Simulation summary

formula, method, W_sep [J/m^2], shortest film–substrate distance [Å], dipole potential step across the interface [eV]
Cs2SnCl6 (100) [Fm-3m]/BiVO4 (010) [Pbcn], r2SCAN+rVV10, 0.214, 3.07, -0.693
F-43m BeTe(110) on Pnma LaGaO3(100), r2SCAN+rVV10, 1.71, 1.57, 1.97